Computed values

| compound | symmetry | case | method | remark | surface energy σ [J/m^2] |
|---|---|---|---|---|---|
| Nb2Pd(101) surface | I4/mcm | 6.0 Å slab | BEEF-vdW | doubtful: it includes the strain energy of another functional's geometry | 2.01 |